## calcite-type cobalt carbonate
HSE06 results
c33: 156 GPa
c44: 51.1 GPa
c66: 75.3 GPa

## hauerite (manganese disulfide) (Pa-3, No. 205)
LDA results
c33: 403 GPa
c44: 78.4 GPa
c66: 78.4 GPa

## rock-salt NaF (Fm-3m)
revPBE results
c33: 72.4 GPa
c44: 25.7 GPa
c66: 25.7 GPa
measured: C44 28 GPa (villiaumite, single crystal, 298 K)

## stibnite antimony trisulfide (Pnma, No. 62)
SCAN results
c33: 46.4 GPa
c44: 23.9 GPa
c66: 2.3 GPa